At the DD-PBE0 level, one N atom replacing one O atom in amorphous In-Ga oxide (In:Ga atomic ratio 1:5) (at an O site originally bonded to Ga at 1.82 Å, Ga at 1.85 Å, In at 2.13 Å) (remark: a learned potential made the glass; not checked against measurements, and a related check on crystals missed; a single hole may be bound too weakly; one site in one model) shows a defect correlation energy U_eff of 0.59 eV.
At the HISS level, H_i point defect near the interface of a-SiO₂ on a-InGaZnO₄ (1.9 Å into the amorphous InGaZnO4 from interface 2, bonded to 1 O at charge +1, bonded to 1 O at charge -1) (remark: one site in one model; the H stays a proton, with its electrons on the stack's own atoms; the same calculation in HSE06 missed its lab check) shows a spacing of the (q/q−1) and (q+1/q) charge transition levels, U_eff = ε(q/q−1) − ε(q+1/q), at q = 0 of -2.42 eV.
According to TASK, H_i point defect near the interface of a-HfO₂ on a-In₃GaZn₂O₈ (3.0 Å into the amorphous In3GaZn2O8 from interface 1, bonded to 1 O at charge +1, bonded to 1 Ga + 1 In at charge -1) (remark: one site in one model; the same calculation in HSE06 missed its lab check) has a spacing of the (q/q−1) and (q+1/q) charge transition levels, U_eff = ε(q/q−1) − ε(q+1/q), at q = 0 of -4.10 eV.
At the HISS level, an O vacancy near the interface of amorphous Al2O3 on amorphous InGaZn4O7 (0.1 Å into the amorphous Al2O3 from interface 1, at a site bonded to 2 Al + 2 Zn) (remark: one site in one model; a nearby site is lower; a lower state of another sort isn't counted; not converged with the cell's size; a lower structure may be missing; the same calculation in HSE06 missed its lab check) shows a spacing of the (q/q−1) and (q+1/q) charge transition levels, U_eff = ε(q/q−1) − ε(q+1/q), at q = +1 of -0.93 eV.